Conduction electrons in alpha-NaVO3 (C2/c, no. 15) was studied in HSE06 + SOC (remark: The electrons are so heavy that they may hop rather than move in bands, which the calculation assumes), where its Seebeck coefficient at 600 K (doping 1e+18 per cm³) equals -890 μV/K, its Seebeck coefficient at 600 K (doping 1e+19 per cm³) equals -691 μV/K, its Seebeck coefficient at 600 K (doping 1e+20 per cm³) equals -493 μV/K and its Seebeck coefficient at 600 K (doping 1e+21 per cm³) equals -293 μV/K.
Zn2TeSe (I-42d) was studied in r²SCAN+rVV10, where its specific heat at 300 K equals 0.284 J/(g K).